Q: What does ωB97M-V/SMD//B3LYP-D4 with no outer waters give for the neutral complex [Co(C$_{3}$H$_{2}$O$_{4}$)(H$_{2}$O)$_{4}$] in water (octahedral, quartet, ligand bound by 2 carboxyl O; ligand, in any protonation state: malonate)?
A: The lowest Wiberg bond order from Co to the ligand's carboxyl O is 0.20, the highest Wiberg bond order from Co to the ligand's carboxyl O is 0.21 and the Wiberg bond order from Co to water is 0.14.